Calculated properties

## BaCuF4 (Cmc21), -1% uniaxial strain along [001]
DFT (PBEsol) results
density of states within about 0.4 eV of the Fermi level: 0.336 states/eV per atom
energy relative to the unstrained cell: 0.388 meV/atom
uniaxial stress, positive in tension: -0.581 GPa

## TaMoIrCo5 (Amm2)
r2SCAN meta-GGA results
remark: doubtful
density of states within about 0.2 eV of the Fermi level: 0.546 states/eV per atom
spin polarisation near the Fermi level: -15.35 %
largest spin moment on one atom: 1.137 μB